Computed values

With DD-r2SCAN, we obtain for the point defect Hᵢ in β-silicon nitride (net magnetization 1 μB (q = 0), 0 μB (q = -1), metastable geometry for q = -1) (remark: one charge is never the lowest (negative U); such values missed their lab check) a Franck–Condon energy E_FC in final charge state 0, from the ground-state geometry of initial charge state -1 of 2.26 eV and a Franck–Condon energy E_FC in final charge state -1, from the ground-state geometry of initial charge state 0 of 1.60 eV.
With r²SCAN, we obtain for the point defect Vac_O in α-quartz silica (M_tot = 0 μ_B at q = +2, M_tot = 1 μ_B at q = +1) (remark: one charge is never the lowest (negative U); such values missed their lab check) a Franck–Condon energy E_FC in final charge state +2, from the ground-state geometry of initial charge state +1 of 2.19 eV and a Franck–Condon energy E_FC in final charge state +1, from the ground-state geometry of initial charge state +2 of 2.74 eV.
With HISS, we obtain for the (Hᵢ–Fᵢ) defect complex in monoclinic hafnium oxide (P2₁/c, #14) (M_tot = 0 μ_B at q = 0, M_tot = 1 μ_B at q = -1) (remark: one charge is never the lowest (negative U); from an extrapolated curve; such values missed their lab check) a Franck–Condon energy E_FC in final charge state -1, from the ground-state geometry of initial charge state 0 of 1.01 eV and a Huang–Rhys factor on the q = -1 potential energy surface, starting from the q = 0 structure of 28.
With HSE, we obtain for Se on Si's site in zinc-blende SiGe (F-43m) (an ordered alloy, net spin 0 μB at charge +2 and 1 μB at charge +1) (remark: such values missed their lab check) a Franck–Condon energy E_FC in final charge state +2, from the ground-state geometry of initial charge state +1 of 0.03 eV, a Huang–Rhys factor on the q = +2 potential energy surface, starting from the q = +1 structure of 1.2, an effective vibrational energy ħΩ of the charge +2 state along the +2/+1 configuration coordinate of 26 meV, a Franck–Condon energy E_FC in final charge state +1, from the ground-state geometry of initial charge state +2 of 0.03 eV, a Huang–Rhys factor on the q = +1 potential energy surface, starting from the q = +2 structure of 1.2 and an effective vibrational energy ħΩ of the charge +1 state along the +2/+1 configuration coordinate of 27 meV.